First-principles data

According to r²SCAN+rVV10, La2Se5 (space group Cmcm) has a ⟨V_Bader⟩(La) of 20.3 Å^3 and a ⟨V_Bader⟩(Se) of 27.6 Å^3.

According to r²SCAN, Ag1 F8 Ge1 Li2 (space group #65) has a CBM effective mass of 25.00 m_0.

According to r²SCAN, As1 Ba2 Pd6 Sn1 (space group #166) has a Pd–As nearest-neighbor distance of 2.44 Å, a Pd–Sn nearest-neighbor distance of 2.62 Å and a Ba–Pd nearest-neighbor distance of 3.31 Å.

According to r²SCAN, Ge2 Mn3 Sc3 Si1 (space group #189) has a fractional change in magnetic moment per fractional change in volume of 0.82 and a bulk modulus B of 94.6 GPa.

At the r²SCAN level, Mn1 Nb4 Ru3 (space group #123) shows a bulk resistivity times mean free path along the axis where the product is largest of 25.2 ×10⁻¹⁶ Ω m².

At the r²SCAN level, Sc2TiPd5 (space group Pbam) shows a ⟨ε2^inter⟩ (800–2500 nm) of 36.

At the r²SCAN level, Cr6 Mn2 V1 (space group #12) shows a bulk resistivity times mean free path along the axis where the product is largest of 41.2 ×10⁻¹⁶ Ω m².

At the r²SCAN+rVV10 level, Ag2 Br6 Rb1 (space group #12) shows an optical absorption per unit volume of a small spherical particle in water between 400 and 700 nm of 12 μm²/μm³ and an optical absorption per unit volume of a small spherical particle in water between 700 and 1350 nm of 15 μm²/μm³.

At the r²SCAN+rVV10 level, Rb3 Sb2 Sc1 Te6 (space group #12) shows an elastic tensor component C44 of 21.8 GPa, an elastic tensor component C55 of 21.8 GPa, an elastic tensor component C66 of 22.3 GPa, an elastic tensor component C15 of -11.0 GPa, an elastic tensor component C25 of 11.0 GPa and an elastic tensor component C35 of 0.1 GPa.

At the r²SCAN+U level, K1 Mn1 O4 P1 (space group #2) shows a P–O nearest-neighbor distance of 1.54 Å, a Mn–O nearest-neighbor distance of 2.03 Å and a K–O nearest-neighbor distance of 2.66 Å.

At the r²SCAN+rVV10 level, Br1 Cl2 Li1 Mg1 (space group #11) shows an occupation n_4p per Br atom of 5.7, a bromine 4p band centre (filled states only, valence band top at zero) of -1.11 eV, an occupation n_3p per Cl atom of 5.7 and a chlorine 3p band centre (filled states only, valence band top at zero) of -1.79 eV.

According to r²SCAN, Ir1 Pt1 Rh2 (space group #47) has a mean atomic volume of 14.2 Å³ per atom.

According to r²SCAN, Co2 Pd2 Pt5 (space group #2) has a net spin moment of 0.76 Bohr magnetons per atom.

According to r²SCAN, Ir1 O6 Sr2 Zr1 (space group #87) has a DOS at EF of 0.33 per eV per atom.

At the r²SCAN level, MnRh (space group Cmmm) shows an interband contribution to ε2 at 3 eV of 23 and an interband contribution to ε2 at 5 eV of 6.9.

According to r²SCAN+U, SrMn(AsO4)2 (space group C2/m) has a ΔE_hull of 32 meV atom⁻¹ and a density ρ of 4.43 g/cm3.

At the r²SCAN+rVV10 level, TlLa5Te4 (space group I4/m) shows a ⟨ε2^inter⟩ (800–2500 nm) of 15.

At the r²SCAN level, Co1 Fe1 Ge2 Y1 (space group #119) shows a calculated energy gap of 0.00 eV.

According to r²SCAN+rVV10, Ag1 Br3 Rb2 (space group #62) has a silver electric field gradient (Vzz) of -0.60 ×10²¹ V/m² and a quadrupole asymmetry parameter for silver of 0.95.

At the r²SCAN level, Ca2 Ga3 Rh4 Sn1 (space group #115) shows an occupation n_4d per Rh atom of 8.6, an occupied Rh 4d band center relative to the Fermi level of -2.37 eV, an occupation n_4s per Ga atom of 1.3, an occupied Ga 4s band center relative to the Fermi level of -6.74 eV, an occupation n_4p per Ga atom of 2.2 and an occupied Ga 4p band center relative to the Fermi level of -2.94 eV.

According to r²SCAN, As2 Ge1 Zn1 (space group #115) has a G-modulus of 43.1 GPa, a Young's modulus E of 107 GPa, a Poisson's ratio ν of 0.24, a density ρ of 5.31 g/cm3, a bulk modulus B of 69.8 GPa and a Ranganathan–Ostoja-Starzewski anisotropy index of 0.47. In experiments on As2 Ge1 Zn1 (chalcopyrite, I-42d), the density is 5.32 g/cm³.

At the r²SCAN level, Zr2SiSb3 (space group P-4m2) shows a ⟨ε2^inter⟩ (800–2500 nm) of 18.

According to r²SCAN+rVV10, Ba3 Pd2 Sb4 (space group #12) has a mean atomic volume of 31.2 Å³ per atom.

At the r²SCAN level, Ir6 La1 Si4 (space group #187) shows a mean atomic volume of 15.0 Å³ per atom.